Computed values

formula	space group	case	functional	result
La₂ScAlO₆	P4/mmm	under an applied pressure of 3 GPa	PBEsol	lattice constant a 3.907 Å; lattice constant c 7.688 Å; density 6.308 g/cm³; mean distance to the nearest neighbour 2.059 Å; shortest distance from La to its first shell of neighbours 2.699 Å; longest distance from La to its first shell of neighbours 2.782 Å
Mg₂ZnO₃	P6̄m2	uniaxial [11̄00] strain of -1.2%	PBE	lattice constant a 3.488 Å; lattice constant c 12.94 Å; density 3.909 g/cm³; mean distance to the nearest neighbour 2.023 Å; shortest distance from Mg to its first shell of neighbours 2.022 Å; longest distance from Mg to its first shell of neighbours 2.172 Å
Pt₃Cd₃Sn₂	Pm	(001) in-plane biaxial strain of -1%	PBEsol	lattice constant a 5.646 Å; lattice constant b 4.277 Å; lattice constant c 6.343 Å; density 12.59 g/cm³; mean distance to the nearest neighbour 2.706 Å; shortest distance from Pt to its first shell of neighbours 2.633 Å
ordered W₀.₂₅Mo₀.₇₅Te₂	Pm	-	PBE+D3(BJ)	lattice constant a 6.309 Å; lattice constant b 3.468 Å; lattice constant c 13.29 Å; density 8.546 g/cm³; mean distance to the nearest neighbour 2.726 Å; β of the conventional cell 94.11 °